Computed values

formula & symmetry & system & theory & remark & lowest frequency of resonant phonon scattering, identified from phase shifts, sharp or broad [THz] \\
\hline
3C-SiC & F-43m & Y on Si's site, neutral, 1 unpaired electron & HSE06 (partly with r2SCAN force constants) + T-matrix & not checked against measurements; leaves out scattering by the defect's spin or reorientation; from a small supercell, whose images affect the defect strongly & 3.5 \\